In3Al2P4Sb (R3m); HSE06; mean atomic volume: 25.3 A^3/atom
Rb2TcCl6 (No. 225), neutral vacancy on the Cl sublattice (V_Cl), 36-atom cell, from the pure elements; PBEsol; defect formation energy: 1.98 eV
double perovskite Ba2HoNbO6; r2SCAN; maximum atom-resolved spin moment: 3.912 μ_B
ordered Pt2AgSe3.5S0.5 (No. 1), middle pair; GFN1-xTB (tight binding); DOS within ~0.4 eV of EF: 0.492 states/eV per atom; pair association energy (negative favors association): 0.005 eV
CoAgCu (No. 12); r2SCAN; enthalpy of formation: 0.23 eV per atom
La4NP2Bi (No. 63), neutral vacancy on the P sublattice (V_P), 32-atom cell, from the pure elements; MACE-MPA-0 (machine-learned potential); defect formation energy: 3.13 eV
Zr3O (R-3c), (10-10) surface, 8.1 Å film; vdW-DF-cx; vacuum work function: 2.51 eV
YMnFeGe2 (No. 119); r2SCAN+rVV10; DOS within ~0.2 eV of EF: 0.550 states/eV per atom; spin polarisation of the electronic states near the Fermi level: -32.73 %; maximum atom-resolved spin moment: 3.515 μ_B
ordered Mg0.625Zn0.375Se (No. 35), Bi replacing Zn (Bi_Zn) (site 2 of 2), 1 in 6; MS-B86bl; total spin moment per cell: 1 μ_B; maximum atom-resolved spin moment: 0.298 μ_B
TaWO4, (100) thin film, about 8 Å thick ({001} on the underlying tetragonal axes), with Mo for the outermost Ta; r2SCAN; vacuum work function: 3.45 eV
TaAu5 (C2/m), (110) surface, 11.1 Å film; SCAN+rVV10; vacuum work function: 5.20 eV
SrAuP (No. 109), (100) slab, 4.3 Å film; SG4; ionization potential: 1.95 eV
Zr2CrTi2Mn (No. 63); TM; theoretical Eg: 0.00 eV
Mg2Y3Au3In (No. 38); PBEsol; lowest optical-branch frequency at the BZ center (negative for an imaginary mode): 69.98 1/cm
RuPtP (F-43m), (110) surface, 15.7 Å film; PBEsol; surface energy per unit area: 1.99 J/m^2
Cu4Ge2Te5Se (P1); AM05 (remark: doubtful: it includes the strain energy of another functional's geometry); enthalpy of formation: -0.04 eV per atom
Ga3Al3P2As4 (No. 6), Si replacing As (Si_As) (site 4 of 4), 1 in 8; WC; theoretical occupied-unoccupied gap: 0.000 eV
Zn2ZrTi2SnO10 (No. 8); PBEsol; theoretical Eg: 2.62 eV
ordered Sr0.5Ca0.5Cu2Al3 (No. 191); PBEsol; mean atomic volume: 17.2 A^3/atom
BaSn2Ge2 (No. 139); PET-OMat-S (machine-learned potential); mean atomic volume: 29.5 A^3/atom
Fe3CoRh4As8 (No. 8); PET-OMat-S (machine-learned potential); mean atomic volume: 14.7 A^3/atom
WMo2S6 (No. 8); HSE06+D3(BJ); theoretical minimum direct band gap: 1.400 eV; directionally averaged hole effective mass (harmonic mean): 0.740 m_e
InGa3BP5 (R3m), (11-20) surface, 7.6 Å film; rev-vdW-DF2; EA: 4.28 eV
ordered Sn0.5Ge0.5SSe (No. 8), nanosheet, 2 layers; TM; directionally averaged hole effective mass (harmonic mean): 0.497 m_e